Computed values

TaHf₃S₂Te₅Se (space group Pm, #6), +3% equibiaxial strain in (010) / MS-B86bl / calculated band gap 0.0 eV
W2Co3Al3 (space group P4mm), on the lattice of Ti2Co3Al3 / AM05 / calculated band gap 0.0 eV